Calculated properties

| compound | symmetry | case | method | electron affinity [eV] |
|---|---|---|---|---|
| (101̄1) RaSb₂O₆ surface | No. 162 | 11.0 Å thin film | LDA | 4.59 |